formula, case, functional, remark, "Ta 4f BE shift vs. TaF5(g) (solid from E_F, gas from E_vac) [eV]", "ΔBE (Ta 4f, vs. electrode-interior mean) [eV]", initial-state ΔBE(Ta 4f) vs. mean line in the electrode interior [eV], final-state relaxation contribution to the Ta 4f binding-energy shift with respect to the average line inside the electrode [eV]
(001)-oriented monoclinic HfO2 between (001)-oriented TaN electrodes, Ta atom (bonded to 6 N at 2.02 to 2.44 Å and 2 Ta at 2.72 to 2.76 Å; 2.0 Å into the electrode from the electrode's outer plane) in a stack, PBEsol ΔSCF on r²SCAN geometries, "atoms' shifts narrowly missed their lab check; one small model of the interface; the stack has a lower, rebuilt form", -11.69, -0.19, -0.26, 0.07